1. Zr2O [P-3m1], (11-20)-oriented surface, 8.2 Å thick film: SevenNet-l3i5 (machine-learned potential) specific surface energy 0.85 J/m2
2. Cu7Al3 [C2/m], (100) surface, 19.2 Å film: HISS (remark: doubtful: it includes the strain energy of another functional's geometry) specific surface energy 1.74 J/m2
3. Sn5BiSe6 [C2/m], (010)-oriented surface, 18.6 Å thick film: r2SCAN+SOC (remark: doubtful: it includes the strain energy of another functional's geometry) specific surface energy 0.25 J/m2
4. Fe4Pt [I4/m], (110)-oriented surface, 9.2 Å thick film: HISS (remark: doubtful: it includes the strain energy of another functional's geometry) specific surface energy 1.81 J/m2
5. Cs3AuGe4 [Pmmn], (100)-oriented surface, 10.7 Å thick film: HSE06 specific surface energy 0.27 J/m2
6. InAsF6 [R-3], (11-20)-oriented surface, 3.8 Å thick film: r2SCAN specific surface energy 0.11 J/m2
7. PdNiF6 [R-3], (11-20) surface, 12.3 Å film: PBEsol specific surface energy 0.77 J/m2
8. Fe5Pt2PdNi2 [P4/mmm], (110) surface, 3.7 Å film: PET-OMat-S (machine-learned potential) specific surface energy 2.11 J/m2
9. Z-phase NbCrN, (110)-oriented surface, 4.2 Å thick film: r2SCAN specific surface energy 2.20 J/m2
10. Zr3Ta2AlC2 [P3m1], (11-20)-oriented surface, 4.7 Å thick film: r2SCAN+SOC (remark: doubtful: it includes the strain energy of another functional's geometry) specific surface energy 2.36 J/m2
11. MgNi2Al [P4/mmm], (110) surface, 8.1 Å film: r2SCAN specific surface energy 1.56 J/m2
12. V5Cr4Ni [P4/mmm], (101)-oriented surface, 11.3 Å thick film: r2SCAN specific surface energy 3.25 J/m2
13. Nb5S4 [I4/m], (101) surface, 12.5 Å film: HSE06 (remark: doubtful: it includes the strain energy of another functional's geometry) specific surface energy 1.51 J/m2
14. ordered PbS0.2Se0.4Te0.4 [C2/m], (010)-oriented surface, 8.8 Å thick film: optPBE-vdW (remark: doubtful: it includes the strain energy of another functional's geometry) specific surface energy 0.38 J/m2
15. CrRu2 [C2/m], (001)-oriented surface, 18.1 Å thick film: PET-OMat-S (machine-learned potential) specific surface energy 2.88 J/m2
16. ordered Ga0.2Al0.8P0.4As0.6 [Imm2], (100)-oriented surface, 7.9 Å thick film: MS0 (remark: doubtful: it includes the strain energy of another functional's geometry) specific surface energy 0.90 J/m2
17. Hf3Ir3GaGe2 [P-62m], (10-10)-oriented surface, 16.9 Å thick film: HSE06 (remark: doubtful: it includes the strain energy of another functional's geometry) specific surface energy 2.73 J/m2
18. SrIrNiZn [R3m], (11-20) surface, 4.2 Å film: GAM (remark: doubtful: it includes the strain energy of another functional's geometry) specific surface energy 0.96 J/m2
19. ordered In0.6Al0.4Sb [I-4m2], (100)-oriented surface, 9.0 Å thick film: PBEsol specific surface energy 0.50 J/m2
20. Ge9C [Imm2], (100)-oriented surface, 7.7 Å thick film: PET-MAD-S 1.6 (machine-learned potential) specific surface energy 1.10 J/m2
21. Cr4Ni [Fmmm], (010)-oriented surface, 7.7 Å thick film: MEAM (force field) specific surface energy 2.13 J/m2
22. ZrTiAg [P4/nmm], (101)-oriented surface, 9.7 Å thick film: PBEsol specific surface energy 1.94 J/m2
23. Hf5Mn4Ga [P4/mmm], (110)-oriented surface, 4.5 Å thick film: r2SCAN specific surface energy 1.66 J/m2
24. cubic MgO2, (110)-oriented surface, 6.8 Å thick film: HSE06 specific surface energy 1.82 J/m2
25. ZnBi2O4 [C2/m], (010) surface, 8.5 Å film: HSE12s+SOC (remark: doubtful: it includes the strain energy of another functional's geometry) specific surface energy 0.54 J/m2
26. Ta2Mo3 [R-3m], (0001) surface, 18.5 Å film: AM05 (remark: doubtful: it includes the strain energy of another functional's geometry) specific surface energy 3.81 J/m2
27. ScAg8 [I4/mmm], (110)-oriented surface, 12.2 Å thick film: PET-OMat-S (machine-learned potential) specific surface energy 0.74 J/m2
28. RaBe2P2 [I4/mmm], (100)-oriented surface, 11.3 Å thick film: PBEsol specific surface energy 0.84 J/m2
29. Ti3N [R-3c], (10-10)-oriented surface, 7.3 Å thick film: HSE06 (remark: doubtful: it includes the strain energy of another functional's geometry) specific surface energy 2.51 J/m2
30. BaMgAuGa2 [Imm2], (010)-oriented surface, 11.4 Å thick film: PBEsol specific surface energy 0.85 J/m2
31. TiTaSi [P4/nmm], (100)-oriented surface, 10.7 Å thick film: PET-MAD-S 1.6 (machine-learned potential) specific surface energy 2.43 J/m2
32. TaNb8 [I4/mmm], (100)-oriented surface, 9.8 Å thick film: SevenNet-l3i5 (machine-learned potential) specific surface energy 2.21 J/m2